When NiSnTeO6 in P-31c is calculated with r²SCAN+U, the tellurium 5s occupation number per atom is 0.7, the normalized first moment of the occupied Te 5s projected density of states about the VBM is -9.64 eV, the tellurium 5p occupation number per atom is 1.2, the normalized first moment of the occupied Te 5p projected density of states about the VBM is -5.45 eV, the oxygen 2p occupation number per atom is 5.0 and the normalized first moment of the occupied O 2p projected density of states about the VBM is -2.68 eV.

We ran DFT (r2SCAN) on orthorhombic NdBC in P212121 and found that its density of electronic states at ε_F is 0.22 per eV per atom.